1. rhombohedral InBPSb [#160]: PET-OMat-S (machine-learned potential) bulk modulus B_0 68 GPa
2. rhombohedral TaMoN [#160]: PBEsol bulk modulus B_0 302 GPa
3. cubic TaMo3 [#225]: PET-OMAD-S (machine-learned potential) bulk modulus B_0 242 GPa
4. tetragonal Ta3HfC4 [#123]: PBEsol bulk modulus B_0 322 GPa
5. cubic K3LiI4 [#221]: PBE+D3(BJ) bulk modulus B_0 14 GPa
6. AuCuAl2 [P3m1]: PBEsol bulk modulus B_0 118 GPa
7. tetragonal MgCdO2 [#123]: PBEsol bulk modulus B_0 151 GPa
8. Al3P2N [P3m1]: LDA bulk modulus B_0 107 GPa